{"formula": "alpha-Ge", "case": "vanadium at a substitutional site, at the measured lattice, charge -1, spin 1, about Td symmetry, nucleus: Ge with 4 Ge at 2.45 Å, 8.0 Å from the atom with the most spin, mean of 12 alike", "xc": "DD-PBE0 on HSE06 geometries", "net spin on the atom (in its Voronoi cell) [electrons]": -0.002}
{"formula": "monoclinic HfO2", "sg": "P21/c", "case": "nearest-neighbor Lu(Hf)–Zr(Hf) pair, charge 0, spin 1/2, about C1 symmetry, nucleus: Hf with 7 O at 2.04 to 2.21 Å, 2.21 Å from the atom with the most spin", "xc": "HSE", "net spin on the atom (in its Voronoi cell) [electrons]": -0.012, "net p spin on the atom (in its PAW sphere) [electrons]": -0.001, "net d spin on the atom (in its PAW sphere) [electrons]": -0.012}
{"formula": "cubic Y2O3", "sg": "Ia-3", "case": "Hf on Y's site next to interstitial O, charge 0, spin 1/2, on the Y site with 6 O at a mean 2.28 Å, about C1 symmetry, nucleus: Y with 6 O at 2.25 to 2.30 Å, 4.15 Å from the atom with the most spin", "xc": "HSE", "remark": "this charge is never the stable one", "net spin on the atom (in its Voronoi cell) [electrons]": 0.004, "net p spin on the atom (in its PAW sphere) [electrons]": 0.006, "net d spin on the atom (in its PAW sphere) [electrons]": 0.003, "net f spin on the atom (in its PAW sphere) [electrons]": 0.002}
{"formula": "monoclinic ZrO2", "case": "nearest-neighbor La(Zr)–H(i) pair, charge -1, spin 1/2, about C1 symmetry, nucleus: Zr with 7 O at 2.04 to 2.26 Å, 3.34 Å from the atom with the most spin", "xc": "HSE", "remark": "this charge is never the stable one", "net spin on the atom (in its Voronoi cell) [electrons]": 0.051, "net s spin on the atom (in its PAW sphere) [electrons]": 0.004, "net d spin on the atom (in its PAW sphere) [electrons]": 0.033}
{"formula": "4H-SiC", "sg": "P63mc", "case": "Os(Si), 4H polytype, charge +1, spin 1/2, on the quasi-cubic site of Si, about Cs symmetry, nucleus: Si with 4 C at 1.88 to 1.90 Å, 3.15 Å from the atom with the most spin", "xc": "DD-PBE0 on HSE06 geometries", "net spin on the atom (in its Voronoi cell) [electrons]": 0.000}
{"formula": "HfZrO4", "sg": "Pc", "case": "C on O's site next to La on Hf's site, polar orthorhombic phase, Hf and Zr in alternate (001) planes, charge 0, spin 1/2, on the O site with 2 Hf and 2 Zr at a mean 2.19 Å, about C1 symmetry, nucleus: La with 7 O at 2.29 to 2.79 Å and 1 C at 2.58 Å, part of the defect, 2.58 Å from the atom with the most spin", "xc": "DD-PBE0 on HSE06 geometries", "remark": "this charge is never the stable one", "net spin on the atom (in its Voronoi cell) [electrons]": 0.017}
{"formula": "bixbyite In2O3", "sg": "Ia-3", "case": "Tc(In), charge +3, spin 1/2, on the In site with 6 O at a mean 2.19 Å, about C2 symmetry, nucleus: O with 1 Tc at 1.78 Å and 1 In at 2.40 Å, 1.78 Å from the atom with the most spin, mean of 2 alike", "xc": "r2SCAN on HSE06 geometries", "net spin on the atom (in its Voronoi cell) [electrons]": -0.008}
{"formula": "zinc-blende GaAs", "sg": "F-43m", "case": "Ga on As's site next to S on As's site, charge 0, spin 1/2, about C1 symmetry, nucleus: Ga with 3 As at 2.44 to 2.48 Å and 1 Ga at 2.52 Å, 2.52 Å from the atom with the most spin", "xc": "DD-PBE0 on HSE06 geometries", "remark": "sensitive to the k-mesh", "net spin on the atom (in its Voronoi cell) [electrons]": 0.179}
{"formula": "hexagonal La2O3", "sg": "P-3m1", "case": "F on O's site next to Zr on La's site, charge -1, spin 1/2, on the O site with 6 La at a mean 2.73 Å, about C1 symmetry, nucleus: La with 6 O at 2.35 to 2.93 Å and 1 F at 2.77 Å, with the most spin", "xc": "r2SCAN on HSE06 geometries", "remark": "the cell is far too small for this state", "net spin on the atom (in its Voronoi cell) [electrons]": 0.117}
{"formula": "zincblende Si0.5Ge0.5", "sg": "F-43m", "case": "Mn(Si), an ordered alloy, charge 0, spin 3/2, about C3v symmetry, nucleus: Si with 4 Ge at 2.40 to 2.41 Å, 3.92 Å from the atom with the most spin, mean of 6 alike", "xc": "r2SCAN on HSE06 geometries", "remark": "may be spin-contaminated; sensitive to the k-mesh", "net spin on the atom (in its Voronoi cell) [electrons]": -0.016}
{"formula": "tetragonal rutile SnO2", "case": "nearest-neighbor Nb(Sn)–Va(Sn) pair, charge -2, spin 1/2, about C1 symmetry, nucleus: Sn with 6 O at 2.06 to 2.07 Å, 3.56 Å from the atom with the most spin", "xc": "DD-PBE0 on HSE06 geometries", "net spin on the atom (in its Voronoi cell) [electrons]": -0.001}
{"formula": "diamond (C)", "case": "nearest-neighbor Al(C)–B(C) pair, charge -1, spin 1/2, about C3v symmetry, nucleus: C with 4 C at 1.53 to 1.55 Å, 2.57 Å from the atom with the most spin, mean of 6 alike", "xc": "r2SCAN on HSE06 geometries", "net spin on the atom (in its Voronoi cell) [electrons]": 0.005}
{"formula": "Si2N2O", "sg": "Cmc21", "case": "Cr on Si's site, charge +1, spin 1/2, about C1 symmetry, nucleus: Si with 1 O at 1.61 Å and 3 N at 1.71 to 1.76 Å, 3.07 Å from the atom with the most spin", "xc": "DD-PBE0 on HSE06 geometries", "net spin on the atom (in its Voronoi cell) [electrons]": 0.003}
{"formula": "zircon-type HfSiO4", "case": "nearest-neighbor Al(Si)–P(Si) pair, charge -1, spin 1/2, about C1 symmetry, nucleus: P with 4 O at 1.60 to 1.69 Å, part of the defect and with the most spin", "xc": "PBEsol on HSE06 geometries", "remark": "this charge is never the stable one", "net spin on the atom (in its Voronoi cell) [electrons]": 0.441}
{"formula": "monoclinic Ga2O3", "case": "nearest-neighbor Sn(Ga)–O(i) pair, charge 0, spin 1/2, on the Ga site with 6 O at a mean 2.00 Å, about C1 symmetry, nucleus: Sn with 7 O at 2.04 to 2.20 Å, part of the defect, 2.2 Å from the atom with the most spin", "xc": "DD-PBE0 on HSE06 geometries", "remark": "this charge is never the stable one", "net spin on the atom (in its Voronoi cell) [electrons]": -0.010}
{"formula": "periclase (MgO)", "case": "nearest-neighbor N(O)–Ti(Mg) pair, charge +2, spin 1/2, about C2v symmetry, nucleus: Ti with 5 O at 1.98 to 2.01 Å and 1 N at 2.00 Å, part of the defect, 2.0 Å from the atom with the most spin", "xc": "HSE", "net spin on the atom (in its Voronoi cell) [electrons]": -0.020, "net s spin on the atom (in its PAW sphere) [electrons]": -0.002, "net p spin on the atom (in its PAW sphere) [electrons]": -0.003, "net d spin on the atom (in its PAW sphere) [electrons]": -0.021}
{"formula": "c-Si", "case": "nearest-neighbor Sn(Si)–Te(Si) pair, charge +1, spin 1/2, about C3v symmetry, nucleus: Si with 4 Si at 2.35 to 2.36 Å, 4.47 Å from the atom with the most spin, mean of 3 alike", "xc": "DD-PBE0 on HSE06 geometries", "remark": "probably depends on the cell's size", "net spin on the atom (in its Voronoi cell) [electrons]": 0.002}
{"formula": "sapphire (Al2O3)", "case": "nearest-neighbor Si(Al)–Si(Al) pair, charge +1, spin 1/2, about C1 symmetry, nucleus: O with 1 Si at 1.73 Å and 3 Al at 1.89 to 2.07 Å, 1.73 Å from the atom with the most spin", "xc": "r2SCAN on HSE06 geometries", "remark": "this charge is never the stable one", "net spin on the atom (in its Voronoi cell) [electrons]": 0.052}
{"formula": "alpha-quartz SiO2", "sg": "P3221", "case": "nearest-neighbor Al(Si)–Sn(Si) pair, charge 0, spin 1/2, about C1 symmetry, nucleus: Si with 4 O at 1.60 to 1.62 Å, 4.62 Å from the atom with the most spin", "xc": "PBEsol on HSE06 geometries", "remark": "HSE06, which gave the structure, may spread the hole too far", "net spin on the atom (in its Voronoi cell) [electrons]": 0.000}
{"formula": "InGaZnO4", "sg": "P2/m", "case": "Co on Ga's site, Ga and Zn ordered in rows, charge -1, spin 3/2, about Cs symmetry, nucleus: Co with 5 O at 2.00 to 2.26 Å, part of the defect and with the most spin", "xc": "PBEsol on HSE06 geometries", "net spin on the atom (in its Voronoi cell) [electrons]": 2.576}
{"formula": "β-Si3N4", "sg": "P63/m", "case": "Os on Si's site, charge +1, spin 1/2, about Cs symmetry, nucleus: Si with 4 N at 1.71 to 1.73 Å, 3.02 Å from the atom with the most spin, mean of 2 alike", "xc": "PBEsol on HSE06 geometries", "net spin on the atom (in its Voronoi cell) [electrons]": 0.007}
{"formula": "wurtzite AlN", "case": "nearest-neighbor S(N)–Zr(Al) pair, charge +1, spin 1/2, about Cs symmetry, nucleus: Zr with 4 N at 2.04 to 2.42 Å and 1 S at 2.44 Å, part of the defect and with the most spin", "xc": "DD-PBE0 on HSE06 geometries", "net spin on the atom (in its Voronoi cell) [electrons]": 0.578}